coesite (silica) [C2/c]
functional: a photodiode's simulation (drift-diffusion, with HSE06's gap and AMSET on r2SCAN's bands)
QE at 248 nm: 0.00 %

melilite-type strontium zinc silicate
functional: a photodiode's simulation (drift-diffusion, with HSE06's gap and AMSET on r2SCAN's bands)
QE at 248 nm: 0.00 %